At the transition-state theory on HSE06-D3(BJ)//r²SCAN+rVV10 level, the reaction SiHCl3(g) → SiHCl2* + Cl* (dissociative adsorption) at neighbouring atoms of two dimers in one row (bare Si and bare Si) on H-terminated Si(001)-(2×1) except at the reaction site (in-plane supercell area 2.36 nm²) (remark: r2SCAN+rVV10 missed its lab check on barriers) shows a log10 of the rate of crossing the barrier in s⁻¹ (from the gas at 1 Torr, per free site, 400 °C) of 2.6, a log10 of the rate of crossing the barrier in s⁻¹ (from the gas at 1 Torr, per free site, 600 °C) of 2.4, a log10 of the rate of crossing the barrier in s⁻¹ (from the gas at 1 Torr, per free site, 800 °C) of 2.4, a log10 of the rate of crossing the barrier in s⁻¹ (from the gas at 1 Torr, per free site, 1000 °C) of 2.3, a log10 of the rate constant of crossing the barrier in s⁻¹ (from the adsorbed state, 400 °C) of 9.5 and a log10 of the rate constant of crossing the barrier in s⁻¹ (from the adsorbed state, 600 °C) of 10.1.

According to HISS, Ni on Ga's site in β-Ga2O3 (C2/m) (on the Ga site with 6 O neighbours at a mean 2.00 Å, net spin 0 μB at charge +1 and 1 μB at charge 0) (remark: such values missed their lab check) has a vertical emission energy if radiative (electron capture at charge +1) of 2.99 eV and a vertical photoionization energy (electron release from charge 0) of 5.28 eV.

At the DD-PBE0 on r²SCAN geometries level, interstitial Mg in organosilicate glass (SiCOH) with a CH3/Si ratio of 2/3 (defect charge 0, energetically preferred site of each cell, arithmetic mean over cells) (remark: not checked against measurements; the glass is a bond-switching model) shows a solution energy (against a free Mg atom) of -0.36 eV.

According to ωB97M-V//ωB97X-D3(BJ), SiH2Cl2 + CH3OH → SiHCl2OCH3 + H2 (gas-phase protonolysis) has a Eckart tunneling factor at the highest transition state (100 °C) of 3.8, a Eckart tunneling factor at the highest transition state (200 °C) of 2.1, a Eckart tunneling factor at the highest transition state (300 °C) of 1.6 and a Eckart tunneling factor at the highest transition state (400 °C) of 1.4.